With DFT-PBEsol, we obtain for ordered PtGe0.25Si0.75 (space group Pm) a ΔH_f of -0.7 eV per atom.
With DFT-PBEsol, we obtain for Cr3Co3Ir2 (space group P-6m2) (remark: doubtful: it includes the strain energy of another functional's geometry) a ΔH_f of -0.1 eV per atom.
With DFT (LDA), we obtain for the cobalt telluride CoTe2 (space group P63/mmc) a ΔH_f of 0.0 eV per atom. In the lab, CoTe2 (Pnnm) shows a formation enthalpy of -19.5 kcal/mol, or -0.282 eV/atom (measured at 603-723 K, corrected to 298 K with estimated heat capacity change, emf cell).
Calculations on ordered In0.5Al0.5Sc2Sb3 (space group Cm) with DFT-PBE yield a ΔH_f of -0.3 eV per atom.
Calculations on intermetallic Co5Cu (space group P-6m2) with DFT-PBE yield a ΔH_f of 0.0 eV per atom.
With DFT-PBE, we obtain for stishovite (O2Si) (space group P42/mnm) (remark: doubtful: it includes the strain energy of another functional's geometry) a ΔH_f of -2.6 eV per atom. Experiment gives it a formation enthalpy of -874.4 kJ/mol, or -3.0207 eV/atom (stishovite, 298 K).
Calculations on the molybdenum niobium nitride MoNbN (space group P3m1) with DFT-PBE (remark: doubtful: it includes the strain energy of another functional's geometry) yield a ΔH_f of -0.5 eV per atom.
Calculations on the barium molybdenum antimonide BaMoSb2 (space group I4/mmm) with SevenNet-l3i5 (machine-learned potential) yield a ΔH_f of -0.4 eV per atom.
Calculations on AlSbSeTe2 (space group R3m) with DFT (LDA) yield a ΔH_f of -0.3 eV per atom.
With DFT (LDA), we obtain for AsNb2O8Sb (space group P1) a ΔH_f of -2.4 eV per atom.
Calculations on CCu2N2 (space group I4/mmm) with WC yield a ΔH_f of 0.4 eV per atom.
With DFT-PBE, we obtain for CsBaClBr2 (space group P4/mmm) a ΔH_f of -2.2 eV per atom.
With PBEsol+D3(BJ), we obtain for Zn5S4Se (space group I-4m2) a ΔH_f of -0.8 eV per atom.
With DFT (LDA), we obtain for C6Si5V (space group P3m1) (FM) (remark: doubtful: it includes the strain energy of another functional's geometry) a ΔH_f of -0.1 eV per atom.
With revTPSS, we obtain for WRuO4 (space group P-421m) (remark: doubtful: it includes the strain energy of another functional's geometry) a ΔH_f of -1.5 eV per atom.
With LAK, we obtain for GeSiTaZr (space group Pmm2) (remark: doubtful: it includes the strain energy of another functional's geometry) a ΔH_f of -0.2 eV per atom.